DFT results

According to r²SCAN, tetragonal HfTiN2 (P4/mmm) has a formation energy from the elements of -1.89 eV per atom.
According to r²SCAN, orthorhombic Na2CaGeO4 (Pmn21) has a formation energy from the elements of -2.25 eV per atom.
According to r²SCAN, NaCuSe (P4/nmm) has a formation energy from the elements of -0.72 eV per atom.
At the r²SCAN level, monoclinic Ba3MgNb32O56 (Pm) shows a formation energy from the elements of -2.74 eV per atom.
According to r²SCAN+U, Ba3Sr3Cu6Mn4O8S6 (P1) has a formation energy from the elements of -1.75 eV per atom.
According to r²SCAN, tetragonal Ta5ReSi2 (P-4m2) has a formation energy from the elements of -0.39 eV per atom.
At the r²SCAN level, rhombohedral SRO (SrRuO3) (R-3) shows a formation energy from the elements of -1.92 eV per atom.
At the r²SCAN+rVV10 level, BaLaSb (P4/nmm) shows a formation energy from the elements of -1.06 eV per atom.
According to r²SCAN, orthorhombic Na2CuAl3Si3 (Imm2) has a formation energy from the elements of -0.09 eV per atom.
According to r²SCAN, SrSi6N8 (Imm2) has a formation energy from the elements of -1.30 eV per atom.
At the r²SCAN level, tetragonal NaLiWO4 (P4122) shows a formation energy from the elements of -2.36 eV per atom.
According to r²SCAN, tetragonal Zr3SiO8 (I-42m) has a formation energy from the elements of -3.54 eV per atom.